Within DFT (r2SCAN), the (11-20) surface of FeSe (P63/mmc) (7.4 Å film) is found to have a density of states within about 0.4 eV of the Fermi level of 0.822 states/eV per atom, a spin polarisation near the Fermi level of -20.11 % and a largest spin moment on one atom of 3.009 μB.

Within BLYP, a neutral arsenic vacancy defect (VAs) in In3AsSb2 (I-4m2) (simulation box of 30 atoms) (remark: doubtful) is found to have a net spin moment of the cell of 0.000 μB and a largest spin moment on one atom of 0.000 μB.

Within MACE-MPA-0 (machine-learned potential), Nb4AsP3 (C2) is found to have a formation energy of -0.89 eV/atom.

ScBAl2N4 (P-42m) was studied in PET-OMat-S (machine-learned potential), where its volume equals 10.3 Å³/atom.